DFT results

Compound, Space group, Functional, Remark, Heat of formation [eV per atom], experimental value
Mg2SeSO2, R3m, AM05, -, -1.1, -
AlFeBi2O6, R3, WC, doubtful: it includes the strain energy of another functional's geometry, -1.7, -
berlinite (AlPO4), -, SevenNet-0 (machine-learned potential), -, -2.7, "formation enthalpy -1734 kJ/mol (hexagonal, 298.15 K)"
RuCo7, Cmm2, DFT (PBEsol), doubtful: it includes the strain energy of another functional's geometry, 0.1, -
Ba2STe, R-3m, PET-OMat-S (machine-learned potential), -, -1.9, -
Ti3SnO4, Imm2, DFT (PBEsol), -, -2.2, -
Cd7MgS6Se2, P3m1, r2SCAN meta-GGA, -, -0.9, -
HfNbN2, Imma, DFT (PBEsol), -, -1.6, -
Ca3AsPO7, I4mm, PBE+D3(BJ), -, -2.2, -
Bi2ScYO6, R3, DFT (PBEsol), -, -2.4, -
In4As3Sb, Amm2, PET-OMat-S (machine-learned potential), -, -0.2, -
MoTi2GeSi5, Cm, DFT (PBEsol), -, -0.5, -